formula  method  breaking C–C bond length in the transition state [Å]  magnitude of the imaginary frequency at the transition state in the rigid-slab approximation [cm^-1]  net Bader charge of the adsorbate at the transition state [e]  zero-point energy contribution to the forward activation barrier [eV]
CHC(O)CCO* dissociation into CHC(C)O* and CO* on Ir(100)  rev-vdW-DF2  1.88  527  -0.71  -0.05
surface reaction CH$_3$C_ads → CH$_3$_ads + C$_{ads}$ at the Al-terminated (100) surface of NiAl  rev-vdW-DF2  2.12  473  -2.48  -0.09